one-shot HSE06 on r²SCAN+rVV10 orbitals and geometries predicts that a free-standing (001) film of 6 cation layers cut from polar orthorhombic (Pca21) ZrO2 (polar axis c, at +1.5% biaxial strain, with 1 × (OH⁻ added on the positive face and H⁺ added on the negative face) per 27 Å² cell) (remark: not checked against measurements; sensitive to the arrangement of H; the k-mesh can miss a band edge) has an electron affinity (from the bulk band edge, polarization's positive face) of 1.94 eV and an electron affinity (from the bulk band edge, polarization's negative face) of 1.73 eV.

HSE06 on r²SCAN+rVV10 geometries gives a free-standing (100) slab of antipolar orthorhombic (Pbca) HfO2 with 6 cation layers (indexed to lattice parameters 10.0, 5.2 and 5.0 Å, peroxo groups on both faces, from 1 added O per 26 Å² cell on each) (remark: not checked against measurements; the k-mesh can miss a band edge) an electron affinity (from the bulk band edge, mean of both faces) of 2.63 eV.